DFT results

At the r2SCAN meta-GGA level, LiCrVO4 (space group Imma) shows a magnetic moment per atom of 0.0 μB per atom.